Calculated properties

formula  case  method  remark  shift of the vacuum level by the adsorbate (relative to the adsorbate-free surface) [eV]
α-cristobalite SiO2(101) surface with 4.9 single silanol groups per nm²  adsorbed product of the step O-H* + HfCl4 → O-HfCl3* + HCl, surface concentration Γ = 0.61 nm⁻²  r2SCAN on r2SCAN+rVV10 geometries  the product may have lower forms  0.41